DFT results

compound	space group	system	functional	remark	result
diffusion of the Al self-interstitial along the metastable form of the coincidence interface of Al3Sc(111) with N-terminated wurtzite AlN(000-1)	-	matched at 4:13 surface cells, rotated by 13.9°, AlN strained by 3.2% and 3.2%	DFT-r2SCAN	this method missed its lab check; an idealized interface; may depend on the cell's width; the clean interface may be only metastable	migration energy along [10-1] 1.63 eV; migration energy along [-12-1] 1.63 eV; minimum migration barrier over directions, relative to the bulk value 1.55 eV; migration barrier in the easiest direction minus the bulk's, plus the segregation energy -1.39 eV
titanium carbide TiC	Fm-3m, #225	Zn interstitial migration	optB86b-vdW on r2SCAN geometries	not checked against measurements	activation energy for migration in three dimensions 2.73 eV; E_sol of Zn at the highest saddle point (μ_Zn = E_bulk) 8.55 eV; E_int − E_min, with E_int for the true interstitial and E_min for the lowest-energy form, on a host site 1.07 eV; direct interstitial hopping barrier (no intermediate substitutional configuration) 1.66 eV
NiAl	Pm-3m	Sn migration by the vacancy mechanism, on Al's site, paired with a vacancy of Al	RPBE on r2SCAN geometries	not checked against measurements; an upper bound; activation energies built on it missed their lab check	activation energy for migration in three dimensions 1.97 eV; highest saddle-point energy for solute jumps, relative to the most stable solute–vacancy pair 1.40 eV
LuSi	Cmcm	interstitial Lu	DFT-r2SCAN	this method missed its lab check on diffusion in compounds; its lowest form is Lu on Si's site plus Si interstitial	migration energy along a 0.99 eV; total activation enthalpy of diffusion along [100], ΔH_f + ΔH_m, at stoichiometry and 300 °C 7.65 eV; migration barrier along the a axis relative to the lowest metastable state on the path 0.87 eV; b-axis migration barrier 1.73 eV; total diffusion barrier along the b axis including defect formation, at stoichiometry and 300 °C 8.40 eV; b-direction migration barrier E_m (reference: lowest metastable intermediate on the path) 1.62 eV